- Rh (Fm-3m), substrate-free layer, 2.28 nm thick, parallel to the (100) plane, number of atomic layers N = 12: RPBE on rescaled r2SCAN geometries (remark: this method missed its lab check on elements' work functions) WF 4.89 eV
- adlayer of Me-amd on Al-terminated θ-CuAl2(001), 1.83 nm² cell, Me-amd: N,N'-dimethylacetamidinate: rev-vdW-DF2 Φ at 2.2 adsorbates per nm² 2.29 eV, average net Bader charge on each adsorbate at 2.2 nm^-2 -1.00 e, Φ at 2.7 adsorbates per nm² 2.24 eV, average net Bader charge on each adsorbate at 2.7 nm^-2 -1.27 e, Φ at 3.3 adsorbates per nm² 1.86 eV, average net Bader charge on each adsorbate at 3.3 nm^-2 -1.00 e
- pseudomorphic Pd overlayer on clean TiN(100), 3 ML: r2SCAN+rVV10 work function (WF) 5.02 eV, d$_{min}$(first layer–N_sub) 2.08 angstrom, QTAIM (Bader) charge per atom of the first layer -0.16 e, abs(m$_{s}$) per atom in the topmost layer, Hirshfeld partitioning 0.27 μ_B, top-layer d-band center, ε$_{d}$ − E$_{F}$ -1.57 eV
- clean molybdenum (110) surface, inhibitor layer of butyltrihydroxysilane (bound by Si(nBu)(OH)3 → SiC4H11O3* + ½ H2), 1.54 nm² slab cell, inhibitor loading 0.7 molecules/nm²: r2SCAN+rVV10 surface work function 4.09 eV
- pseudomorphic Re/Pt(110), 2 ML: r2SCAN+rVV10 (remark: the program warned about an electronic state; the slab's magnetism may be an artefact) work function (WF) 4.60 eV, d$_{min}$(first layer–Pt_sub) 2.74 angstrom, QTAIM (Bader) charge per atom of the first layer 0.34 e, abs(m$_{s}$) per atom in the topmost layer, Hirshfeld partitioning 0.02 μ_B, top-layer d-band center, ε$_{d}$ − E$_{F}$ -0.87 eV
- CoSi (P213), free-standing 1.08 nm diameter [100] nanowire, 38 atoms per repeat, as Co19Si19: PBEsol on rescaled r2SCAN geometries (remark: this method missed its lab check on elements' work functions) WF 4.72 eV
- Ir (Fm-3m), free-standing [100] nanowire (d = 1.68 nm), 60 atoms in one repeat length: r2SCAN (remark: this method missed its lab check on elements' work functions) WF 5.25 eV
- NH$_{3}$ on IrAl(110) with mixed Al/Ir termination, A = 1.02 nm²: rev-vdW-DF2 (remark: at best metastable in rev-vdW-DF2) Φ at 7.8 adsorbates per nm² 2.33 eV, average net Bader charge on each adsorbate at 7.8 nm^-2 -0.16 e
- Si-terminated C54-TiSi$_{2}$(111) with an adlayer of NH, A = 1.36 nm²: rev-vdW-DF2 Φ at 0.7 adsorbates per nm² 4.43 eV, average net Bader charge on each adsorbate at 0.7 nm^-2 -1.49 e
- Ru (P6$_{3}$/mmc), free-standing [2-1-10] nanowire (d = 0.8 nm), 10 atoms in one repeat length: RPBE on rescaled r2SCAN geometries (remark: this method missed its lab check on elements' work functions) WF 4.46 eV
- adlayer of EtCp on Ni/Si-terminated NiSi(010) (axes b < a < c), A = 1.73 nm²: rev-vdW-DF2 Φ at 2.3 adsorbates per nm² 3.62 eV, average net Bader charge on each adsorbate at 2.3 nm^-2 -1.33 e, Φ at 2.9 adsorbates per nm² 3.73 eV, average net Bader charge on each adsorbate at 2.9 nm^-2 -1.32 e, Φ at 3.5 adsorbates per nm² 3.65 eV, average net Bader charge on each adsorbate at 3.5 nm^-2 -1.35 e
- initially bare Cu(110), after adsorbing 8.4 Br per nm², 0.72 nm² cell: r2SCAN+rVV10 (remark: this method missed its lab check on level shifts) work function (WF) 5.32 eV, work function change upon surface modification 0.77 eV